Calculated properties

Crystal	Symmetry	Case	Theory	Remark	Result
GaSiCN	R3m, no. 160	temperature: 300	DFT-r2SCAN	-	κL along the highest-κ direction at room temperature (r2SCAN, BTE) 178.29 W m-1 K-1; κL (avg., isotopically pure, 300 K, r2SCAN-BTE) 177.52 W m-1 K-1; relative weight of four-phonon processes in the scattering of heat-conducting phonons at room temperature (r2SCAN Boltzmann transport) 2.0 %; mean free path above which phonons carry half of the heat at room temperature (Boltzmann transport, r²SCAN) 432.0 nm; lattice contribution to the thermal conductivity along a at room temperature (Boltzmann transport, r2SCAN functional) 178.29 W m-1 K-1; b-axis lattice thermal conductivity at room temperature from the Boltzmann transport equation with r2SCAN 178.29 W m-1 K-1
Sr6Sn2NH	Fm-3m, no. 225	(331) face	DFT-r2SCAN	may be polar	surface energy 0.77 J/m²
BiNOF6	Pa-3, no. 205	-	r²SCAN+rVV10	-	elastic shear modulus 12 GPa; Young modulus 31 GPa
MgZnSe4	P21/c, no. 14	-	r²SCAN+rVV10	-	net magnetic moment μ 0.00 μ_B/atom
Li11Nb12O36	P1, no. 1	(001) face	DFT-r2SCAN	perhaps lowered by a distortion	surface energy 1.04 J/m²
MgZnS2	P-4m2	temperature: 300, grain: 20	r²SCAN+rVV10	-	κL along the highest-κ direction at room temperature (r2SCAN, BTE) 19.21 W m-1 K-1; κL (avg., isotopically pure, 300 K, r2SCAN-BTE) 18.87 W m-1 K-1; relative weight of four-phonon processes in the scattering of heat-conducting phonons at room temperature (r2SCAN Boltzmann transport) 10.0 %; mean free path above which phonons carry half of the heat at room temperature (Boltzmann transport, r²SCAN) 107.1 nm; lattice contribution to the thermal conductivity along a at room temperature (Boltzmann transport, r2SCAN functional) 19.21 W m-1 K-1; b-axis lattice thermal conductivity at room temperature from the Boltzmann transport equation with r2SCAN 19.21 W m-1 K-1
LaTa3O6	P6322, no. 182	-	DFT-HSE06	-	static k value 13.0
ZrRhSn	Cm, no. 8	-	DFT-r2SCAN	-	V/N 20.4 A^3/atom